Computed values

ordered In0.375Ga0.25Al0.375As [No. 16] by DFT-HSE06 → calculated widest band gap in the vicinity of the Fermi level 1.366 eV, calculated energy of the lowest unoccupied state relative to the highest occupied state 1.366 eV
ordered Ga0.625Al0.375As0.125Sb0.875 [No. 25], neutral Ga_Al (site 2 of 3), supercell size: 32 atoms by DFT-HSE06 → calculated widest band gap in the vicinity of the Fermi level 0.910 eV, calculated energy of the lowest unoccupied state relative to the highest occupied state 0.910 eV
chalcopyrite AgInS2 [I-42d], Zr substituting for In, 25% Zr by DFT-HSE06 (remark: doubtful: the moment doesn't fit the electron count, so bands are partly filled on this k-mesh) → calculated widest band gap in the vicinity of the Fermi level 1.782 eV, calculated energy of the lowest unoccupied state relative to the highest occupied state 0.000 eV, cell spin magnetic moment 0.750 Bohr magnetons, largest single-site spin moment (m_max) 0.352 Bohr magnetons [experiment: undoped AgInS2 (chalcopyrite, I-42d): band gap 1.9 eV (direct, at unspecified low temperature, electroreflectance)]
AgNCO [No. 11], Te_Ag, 1 of 8 replaced by rVV10 → calculated widest band gap in the vicinity of the Fermi level 2.003 eV, calculated energy of the lowest unoccupied state relative to the highest occupied state 0.000 eV
B6PAs3Sb2 [P3m1] by RS-DDH → calculated widest band gap in the vicinity of the Fermi level 1.006 eV, calculated energy of the lowest unoccupied state relative to the highest occupied state 1.006 eV
SnGe5SeTe5 [P1], Bi substituting for Ge (site 4 of 5), 1 in 10 by DFT-HSE06 → calculated widest band gap in the vicinity of the Fermi level 0.460 eV, calculated energy of the lowest unoccupied state relative to the highest occupied state 0.000 eV
Li6NCl3 [No. 164] by DSH → calculated widest band gap in the vicinity of the Fermi level 4.394 eV, calculated energy of the lowest unoccupied state relative to the highest occupied state 4.394 eV
stannic sulfide [No. 227], Mo_Sn, 1 of 16 replaced by DFT-PBEsol (remark: doubtful) → calculated widest band gap in the vicinity of the Fermi level 0.289 eV [experiment: SnS2 (P-3m1): band gap 2.2 eV (n-type)]
SrZrP2O8 [No. 2], Y_Zr, 1 of 4 replaced by DFT-HSE06 → calculated widest band gap in the vicinity of the Fermi level 4.549 eV, calculated energy of the lowest unoccupied state relative to the highest occupied state 1.484 eV, cell spin magnetic moment 1 Bohr magnetons, largest single-site spin moment (m_max) 0.545 Bohr magnetons
Ca4Y7PbO16 [C2], middle pair by DFT-HSE06 → calculated widest band gap in the vicinity of the Fermi level 2.435 eV, calculated energy of the lowest unoccupied state relative to the highest occupied state 2.435 eV, pair interaction energy (negative = attractive) -0.743 eV
Rb2VMnF6 [Fm-3m], neutral F vacancy, 30-atom cell by DD-r2SCANH → calculated widest band gap in the vicinity of the Fermi level 3.128 eV, calculated energy of the lowest unoccupied state relative to the highest occupied state 3.128 eV, cell spin magnetic moment 5 Bohr magnetons, largest single-site spin moment (m_max) 4.670 Bohr magnetons
ordered Sn0.8Ge0.2Se [No. 79], Pb_Ge, 1 of 4 replaced by TASK → calculated widest band gap in the vicinity of the Fermi level 0.673 eV, calculated energy of the lowest unoccupied state relative to the highest occupied state 0.673 eV
clinopyroxene manganese metagermanate, Bi_Ge, 1 of 8 replaced by AM05 (remark: not the ground state) → calculated widest band gap in the vicinity of the Fermi level 0.212 eV, calculated energy of the lowest unoccupied state relative to the highest occupied state 0.133 eV
LiCNS [No. 62], neutral V_S, supercell size: 32 atoms by DFT-PBEsol → calculated widest band gap in the vicinity of the Fermi level 3.402 eV, calculated energy of the lowest unoccupied state relative to the highest occupied state 3.402 eV
LN-type zinc metatitanate by r2SCAN-L → calculated widest band gap in the vicinity of the Fermi level 2.912 eV, calculated energy of the lowest unoccupied state relative to the highest occupied state 2.912 eV [experiment: ZnTiO3 (R-3): band gap 3.1 eV]
Ge2OF4 [No. 9] by DFT-HSE06 → calculated widest band gap in the vicinity of the Fermi level 5.150 eV, calculated energy of the lowest unoccupied state relative to the highest occupied state 5.150 eV